First-principles data

With r2SCAN, we obtain for Nb on Hf's site next to interstitial N in monoclinic HfO2 (P21/c) (charge 0, on the O site with 3 Hf at 2.04 to 2.14 Å) (remark: such values missed their lab check) an initial-state O 1s BE shift vs. pristine bulk (one atom, 5.7 Å from defect center) of -0.17 eV.